DFT results

Formula & Space group & System & Functional & Remark & Electron band mass [m0] \\
\hline
AlCsSe$_{2}$ & C2/c & - & rSCAN & - & 0.28 \\
C$_{6}$H$_{6}$N$_{2}$OTe$_{2}$ & P2$_{1}$ & - & r2SCAN+D3(BJ) & doubtful & 6.89 \\
Ag$_{3}$As$_{2}$O$_{8}$Sc & C2/m & (100) biaxial strain, ε = +2.4% & r2SCAN meta-GGA & - & 0.39 \\
AgCNO & P2$_{1}$/m & at a pressure of 1.5 GPa & GLLB-SC & - & 1.47 \\
CH$_{2}$N$_{4}$ & P1 & - & GAM & - & 2.04 \\
carbon disulfide & Pbcn & at a pressure of 2 GPa & optB88-vdW & - & 1.02 \\
La4Ti3O12 & R-3 & +1.6% biaxial strain in the (0001) plane & r2SCAN meta-GGA & - & 2.43 \\
Be$_{2}$Cd$_{3}$SSe$_{4}$ & I-4m2 & (001) biaxial strain, ε = -3% & r2SCAN meta-GGA & - & 0.16 \\